Calculated properties

Formula  Symmetry  System  Theory  Remark  Result  expt.
CoAuSb₂  P3̄m1  -  r²SCAN  -  main component Vzz of the EFG tensor at Au -18.8 ×10²¹ V/m²; (Vxx − Vyy)/Vzz at the Au site 0.00  -
PbSe2O5  P21/c  -  r²SCAN  -  1D u_rms(Pb) at 298 K 0.128 Å; 1D u_rms(Se) at 298 K 0.111 Å; 1D u_rms(O) at 298 K 0.145 Å  -
WCo3  P-6m2  -  r²SCAN  has imaginary modes; without LO-TO splitting  highest-frequency Γ mode without LO–TO splitting 235 1/cm  -
alpha-YSF  P4/nmm  S vacancy  DD-RSH-CAM  further charges may be stable  (2+/+) level relative to the valence band maximum 2.48 eV; (2+/+) level's depth below the conduction band minimum 0.29 eV  -
Y2AuGa8  P4/mmm  197Au Mössbauer spectrum  r²SCAN  -  Mössbauer quadrupole splitting of gold 0.38 mm/s; main component Vzz of the EFG tensor at Au 3.62 ×10²¹ V/m²; (Vxx − Vyy)/Vzz at the Au site 0.00  -
TiBi  P63/mmc  -  r²SCAN  The state that began with all its spins parallel has lost its moments, and lies 12 meV per spin above this order in r2SCAN, which is far less than parallel spins do in the model. So its spins don't follow the model, and none of these values can be relied on  TN 91 K  -
NbMnFeGe  F4̄3m  -  r2SCAN+SOC  -  magneto-crystalline anisotropy energy density K_MCA -0.28 MJ/m³; anisotropy energy E_ani -0.048 meV per magnetic atom  -
PdTe₂  C2/m  -  r2SCAN+rVV10  -  hyperbolic window width 0.00 eV  -
CsS₃  P1̄  holes  r2SCAN+SOC  -  peak relaxation-time-normalized power factor at 900 K 7.4 ×10¹⁰ W/(m K² s)  -
V₂CoPt₈  C2/m  -  r²SCAN  -  (Vxx − Vyy)/Vzz at the V site 0.58; main component Vzz of the EFG tensor at Co -4.04 ×10²¹ V/m²; (Vxx − Vyy)/Vzz at the Co site 0.99  -
Y₂IrGe₂  P4/mbm  193Ir Mössbauer spectrum  r²SCAN  -  Mössbauer quadrupole splitting of iridium -0.23 mm/s; main component Vzz of the EFG tensor at Ir -1.52 ×10²¹ V/m²; (Vxx − Vyy)/Vzz at the Ir site 0.00  -
InSbS₄  Imma  -  r²SCAN  -  lattice vibrational free energy at 298 K -8 meV atom⁻¹  -
Sr₅Ga₆O₁₄  P2₁/c  holes  HSE06+SOC  The holes are so heavy that they may hop rather than move in bands, which the calculation assumes  peak relaxation-time-normalized power factor at 300 K 4.5 ×10¹⁰ W/(m K² s); peak relaxation-time-normalized power factor at 900 K 4.3 ×10¹⁰ W/(m K² s)  -
bilayer with GaSe on top of BiITe  -  -  r2SCAN+rVV10 with HSE06 band edges  -  band offset CBM(GaSe) − CBM(BiITe) 1.382 eV  -
Bi₃InSe₆  R3m  -  HSE06+SOC  -  Sc (undoped, 600 K) 154 μV/K; Sc (undoped, 900 K) 175 μV/K  -
Sc₂Cr₂O₇  C2/m  -  r2SCAN+SOC  -  Cr orbital moment for magnetization along [−0.17 1 −0.45] -0.029 μ_B; Cr orbital moment for magnetization along [0.53 0.16 1] -0.027 μ_B  -
YZn₃N₃  P6₃/mmc  -  HSE06+SOC  -  900 K thermoelectric power (TEP) without doping -641 μV/K  -
Y₂CoPt₄Ge₃  P4̄m2  -  r2SCAN+SOC  -  orbital moment μL of Y for spins parallel to the c axis -0.009 μ_B  -
Ge (001) channel with an epitaxial SrTiO₃ dielectric, with 0 added O atoms  -  -  r2SCAN with dielectric-dependent hybrid r2SCAN band edges  this method failed its lab check  barrier from the valence band of Ge to the conduction band of SrTiO₃ 1.40 eV  -
Ba₆Ag₃Au  P2₁/m  197Au Mössbauer spectrum  r²SCAN  -  Mössbauer quadrupole splitting of gold -1.40 mm/s; main component Vzz of the EFG tensor at Au -13.2 ×10²¹ V/m²; (Vxx − Vyy)/Vzz at the Au site 0.16  -
Sr₂O(CN₂)  R3̄m  antisite nitrogen on the oxygen sublattice (NO), in the growth that favours it most  r2SCAN with HSE06 band edges  -  formation energy ΔEf with the Fermi level at the center of the bandgap 0.62 eV  -
Cr4GaC2S  P-6m2  -  r2SCAN+SOC  -  magneto-crystalline anisotropy energy density K_MCA -0.66 MJ/m³; anisotropy energy E_ani -0.097 meV per magnetic atom  -
AsTe  P3̄m1  electrons  r2SCAN+SOC  The undoped crystal's own electrons and holes change the coefficient by 10 μV/K or more up to 10²⁰ per cm³ at 300 K, up to 10²⁰ at 600 K and up to 10²⁰ at 900 K, and the second set's often at heavier doping and lower temperature too. Those values hang on the overlap, and on giving electrons and holes the same relaxation time. r2SCAN can close a real gap  (S²σ/τ)_max at T = 600 K subject to abs(S) ≥ 100 μV/K 32 ×10¹⁰ W/(m K² s)  -
goethite (FeO(OH))  -  at 600 K  r2SCAN+U  -  heat-capacity-weighted relative anharmonic linewidth (% of phonon frequency) 3.8  -
LiCa₂IrO₆  P2₁/c  -  r²SCAN  -  density of states at the Fermi level with spin-orbit coupling 0.24 per eV per atom  -
SrPd₂SbAs  P4/nmm  -  r²SCAN  -  44 component of the elastic stiffness tensor in Voigt notation 15.2 GPa  -
NiPd₃Au₄  I4/mmm  -  r2SCAN+SOC  -  m_orb(Ni) for M ∥ [0 1 3̄] 0.076 μ_B; m_orb(Au) for M ∥ [0 1 3̄] 0.004 μ_B; orbital moment μL of Ni for spins parallel to the a axis 0.070 μ_B; orbital moment μL of Au for spins parallel to the a axis 0.003 μ_B  -
SrBi₂Nb₂O₉  Cmc2₁  antisite strontium on the bismuth sublattice (SrBi), in the growth that favours it most  r2SCAN with HSE06 band edges  -  formation energy ΔEf with the Fermi level at the center of the bandgap 0.38 eV  -
ε-Fe₂O₃  -  -  r2SCAN+SOC  -  magneto-crystalline anisotropy energy density K_MCA 0.15 MJ/m³; anisotropy energy E_ani 0.025 meV per magnetic atom  Fe2O3 (γ, disordered spinel, Fd-3m): magnetic anisotropy constant -0.0046 MJ/m³ (298 K)
La₅Sn₂Ge  Pbam  -  r²SCAN  -  Curie transition temperature 305 K; T_MFA 424 K; Weiss temperature 424 K; spin-wave bandwidth 403 meV; spin stiffness D 823 meV Å²; exchange stiffness parameter 3.4 pJ/m  -
amorphous Ta70Bi30 oxide  -  -  r²SCAN  a learned potential made the glass  ε(0) 26.923  -
3R-WSe₂  -  interstitial hydrogen (Hᵢ)  HSE  -  (+/0) level relative to the valence band maximum 1.27 eV; (+/0) level's depth below the conduction band minimum 0.27 eV  -